Computed values

* amorphous In-Zn oxide (In:Zn = 1:1), In atom (bonded to 5 O; 2.62 Å from the defect) at an O vacancy (charge 0; the missing O was bonded to 2 In and 2 Zn; nearest metals In at 1.4 Å, Zn at 1.7 Å, In at 2.6 Å, Zn at 2.7 Å and Zn at 3.0 Å): LAK on r2SCAN geometries (remark: such values missed their lab check, which had only other elements; a learned potential made the glass; it may ionize in a larger cell) C_Q (e²qQ/h) of ¹¹⁵In -158 MHz
* Ru(OH)* → RuO* + H* on Al/Ru-terminated RuAl(110): r2SCAN+rVV10//rev-vdW-DF2 (remark: this method puts whole depositions too far uphill; the slab's lower magnetic state isn't used) ΔE_rxn (species adsorbed separately) -0.05 eV
* protolysis RuOF4 + (CH3)2NNH2 → RuO(CH3N(CH3)NH)F3 + HF (gas phase): ωB97X-D3(BJ) length of the newly formed H–F bond in the second product 0.93 Å, H–F Mayer bond order in the second product (new bond) 0.97
* elementary step CCHCHCHCC* + * → CCHCHCHC* + C* on Rh(100): harmonic transition-state theory on rev-vdW-DF2 (remark: this method missed its lab check on barriers) log10 of the forward rate coefficient in s⁻¹ at 200 °C 1.9, log10 of the forward rate coefficient in s⁻¹ at 300 °C 3.9, log10 of the forward rate coefficient in s⁻¹ at 400 °C 5.3, log10 of the reverse reaction rate per site in s⁻¹ at unit coverages and 300 °C -1.8
* Cu (Fm-3m, no. 225), H_i-Va_Cu: r2SCAN relaxation volume V_rel calculated with a supercell of 216 lattice sites -1.6 Å³, nearest defect atom–Cu distance 1.80 Å, distance from the H defect atom to the center of the vacant site 1.70 Å, Bader charge on the H point-defect atom -0.26 e
* rock salt GaN with Li on 4.17% of the cation sites and Si on 8.33% of the cation sites, stress-free, one quasi-random Ga42Si4Li2N48 cell: r2SCAN+rVV10 (remark: not checked against measurements) lattice constant a 4.190 Å
* the reaction SiH2I2* → SiHI2* + H* on Si-terminated tetragonal WSi2(112) precovered with 14.5 Si per nm², 1.24 nm² cell: rev-vdW-DF2 (remark: not checked against measurements; the surface itself rearranges; the layer rearranges into a lower form than its reference; an adsorbed state may be short-lived; the search may have missed a lower arrangement of the layer) ΔE_rxn (species adsorbed separately) -1.26 eV
* amorphous Ga-Zn oxide (Ga:Zn = 5:1), O atom (of a hydroxyl; neighbours Ga at 1.91 Å (which has 4 O), Zn at 1.98 Å (4 O), Zn at 2.24 Å (5 O); H at 1.005 Å; 1.01 Å from the defect) at an O vacancy holding two H (charge +2; as one H on metal and a hydroxyl; the missing O was bonded to 3 Ga; nearest metals Ga at 1.8 Å, Ga at 1.8 Å, Ga at 2.5 Å, Ga at 3.3 Å and Ga at 3.4 Å): r2SCAN (remark: not checked against measurements; a learned potential made the glass; without the cell's charged background, about 0.2 eV higher per unit of positive charge; with the core hole its sign may differ) initial-state chemical shift of the O 1s binding energy from its mean in the defect-free film 0.85 eV, initial-state contribution to the O 1s binding energy shift, referenced to the same atom with no defect present 1.75 eV
* HfSi2 (Cmcm), free-standing 0.41 nm diameter [001] nanowire, 3 atoms per repeat, as HfSi2, in a competing spin state with moments of up to 0.72 μB that sum to 0.78 μB: RPBE on rescaled r2SCAN geometries (remark: functionals differ widely on its moments) ΔE per 3-atom cell with respect to the magnetic configuration with moments of up to 0.25 μB totalling 0.27 μB 0.002 eV
* Ge(100)-(2×1), with one Br on each dimer atom, etch step (*Ge)2(*GeBr)GeBr + NH3(g) → (*Ge)2(*GeBr)Ge(NH2) + HBr(g) (NH3 replacing Br), 1.28 nm² cell: r2SCAN+rVV10 (remark: its k-points omit Γ, so the gap may be too wide) energy of the highest occupied state of the initial slab, referenced to vacuum -6.04 eV, vacuum-referenced lowest unoccupied eigenvalue of the slab prior to the step -4.78 eV, highest occupied eigenvalue of the reacted slab, referenced to the vacuum level, with no gas-phase products present -5.88 eV, slab LUMO energy vs. vacuum after reaction, with any gas-phase product removed -4.58 eV
* gaseous SnMe2Et, name: ethyldimethyltin: G0W0@ωB97X-D3(BJ)//ωB97X-D3(BJ) (remark: not checked against measurements) vertical ionization energy from occupied level 13 (counted from the HOMO, degenerate levels as one) 21.8 eV, vertical ionization energy from occupied level 14 (counted from the HOMO, degenerate levels as one) 22.1 eV, vertical ionization energy from occupied level 15 (counted from the HOMO, degenerate levels as one) 23.9 eV
* P21/c-phase ZrO2 with an uncompensated oxygen-vacancy concentration of 3.12% of oxygen sites, clamped to the polar phase's (001) plane at 0% biaxial strain, in its own lowest orientation, Zr32O62 cell: HSE06 on r2SCAN+rVV10 geometries (remark: not checked against measurements) highest occupied level relative to that of the polar Pca2_1 film, aligned at the anions 0.58 eV, anion-aligned conduction band edge, with the polar Pca21 film's conduction band edge as zero -0.12 eV